First-principles data

* GeSn3S5Se3 (Pm): r²SCAN (remark: doubtful: it includes the strain energy of another functional's geometry) formation energy -0.38 eV per atom
* Fe2Si (diiron silicide) (P63/mmc): BLYP (remark: doubtful: it includes the strain energy of another functional's geometry) formation energy -0.04 eV per atom; vs experimental value: Fe2Si (phase not stated): formation enthalpy = -77.9 kJ/mol
* Y2Sc2GaN5 (I4/mmm): GGA-PBE formation energy -1.37 eV per atom
* Tl2InCl3 (Cmmm): WC formation energy -1.03 eV per atom
* Y3InN4 (I4/mmm): GGA-PBEsol formation energy -1.32 eV per atom
* calcium dicarbide-III (C2/m): LDA (remark: doubtful: it includes the strain energy of another functional's geometry) formation energy 0.11 eV per atom; vs experimental value: CaC2 (I4/mmm): formation enthalpy = -62.7 kJ/mol (298 K)
* CdSn2Se2Te (C2), C2 chemical order, 50% hetero-pairs: GGA-PBEsol formation energy -0.38 eV per atom
* Cu2GaAlTe4 (I-4): PBEsol+D3 formation energy -0.16 eV per atom